DFT results

At the r²SCAN level, a random mixed crystal of P0.067Ga0.933N (space group No. 186) (remark: The cell didn't keep the structure that is given, since its atoms moved up to 0.9 Å from their sites, so its values are those of a distorted form; The semilocal gap was 1.04 eV narrower at other k-points than at the end members' valleys, so the gap is too wide by about that) shows an alloy mixing energy E_mix of 3.5 meV atom⁻¹, a mixing enthalpy interaction parameter of 0.113 eV per shared site, a density of 5.91 g/cm^3 and a (V − V_Vegard)/V_Vegard of -4.4 %.

At the PBE0 level, a H_i-V_O pair in alpha-quartz germanium(IV) oxide shows a (1+/1-) transition level above the valence band of 5.07 eV.

At the r²SCAN+rVV10 with HSE06 band edges level, Si on As's site in LaAs2 (space group P21/c) (site 4e at 0.28 0.62 0.45, in the growth that favours it most) shows an E_form (EF at midgap) of 1.35 eV.

At the HSE level, a random mixed crystal of AgIn0.267Ga0.733O2 (space group No. 166) shows a theoretical energy gap of 1.86 eV.

According to HSE, the (11-20) surface of ordered Mg0.5Cd0.5Te (space group No. 156) (MgCdTe2-terminated, with MgCdTe2 beneath, from the bulk band edges) has an electron affinity (EA) of 3.73 eV.

According to r²SCAN, the (112) surface of Ag2MgSnS4 (space group I-4) (ending in half a plane of S over 2 S and Ag2MgSn, from the bulk band edges) has an electron affinity (EA) of 5.21 eV.

At the r²SCAN level, double perovskite OsMgSr2O6 shows a V/N of 12.2 Å³ per atom.

According to r²SCAN with HSE06 band edges, the Si_N defect in γ-trisilicon tetranitride (space group No. 227) has a (0/1-) acceptor level above the valence band of 3.66 eV and a (0/1-) acceptor level below the conduction band of 1.09 eV.

At the r²SCAN level, the (100) surface of Zn6Ba3Si4TeO20 (space group No. 12) (terminated by 3 O, with BaZn2Te beneath, from the bulk band edges) shows an ionization potential of 6.66 eV.

At the HSE level, the (100) surface of ordered Mg0.25Zn0.75F2 (space group No. 8) (F-terminated, with Zn and F beneath, from the bulk band edges) shows an electron affinity (EA) of 3.11 eV.

According to r²SCAN on a learned potential's paths, La migration by the interstitial mechanism in La3YO6 (space group R-3) (charge: 3, path: the easiest) has a migration barrier of 1.29 eV.

At the HSE level, the F_i defect in zinc blende Si0.5Ge0.5 (space group No. 216) (ordered arrangement of the alloy atoms) (remark: F_i(+1) can rearrange into a lower defect; F_i can rearrange into a lower defect; shallow levels aren't counted) shows a highest stable charge state q_max of 1 e.

At the r²SCAN+rVV10 level, a random mixed crystal of PtTeS (space group No. 164) shows a V/N of 23.1 Å³ per atom.

According to r²SCAN, Pt in dilute solid solution in D022 titanium trialuminide (remark: it replaces Ti) has a ΔH_sol at saturation of 1.11 eV and a relaxation volume ΔV_rel of -2.8 Å³ per solute atom.

At the HSE level, a Sc_Hf-S_O pair in m-hafnium(IV) oxide (remark: a level of S_O–Sc_Hf may be missing) shows a complex binding energy for S_O[4+] + Sc_Hf[1-] ⇌ (S_O–Sc_Hf)[3+] (positive = bound) of 1.46 eV, a complex binding energy for S_O[2+] + Sc_Hf[1-] ⇌ (S_O–Sc_Hf)[1+] (positive = bound) of 0.99 eV and a complex binding energy for S_O[0] + Sc_Hf[1-] ⇌ (S_O–Sc_Hf)[1-] (positive = bound) of 0.33 eV.

At the r²SCAN+rVV10 with HSE06 band edges level, the Er_Ca defect in Bi2Ca2Se5 (space group No. 164) (remark: 4f levels left out) shows a (1+/0) donor level above the valence band of 1.44 eV and a (1+/0) donor level below the conduction band of 0.01 eV.